DFT results

Formula	Space group	System	Theory	VBM depth below vacuum [eV]
CuPt3BS5	P2221	(010) surface	r²SCAN	6.33
Ba2ZnN2	I4/mmm	(110) surface	r²SCAN	2.67
CaLaCoN2	Pnma	(210) surface	r²SCAN	3.09
yttrium sesquisulfide (Y2S3)	P-4m2	(001) surface	r²SCAN	6.39
Au3BS3	P-3m1	(0001) surface	r2SCAN+rVV10	5.61
TlGeTe2	I4/mcm	(211) surface	r2SCAN+rVV10	4.34
Cs6TlGaSb4	P21/m	(101) surface	r²SCAN	2.54
RbYTe2	P63/mmc	(10-10) surface	r²SCAN	4.34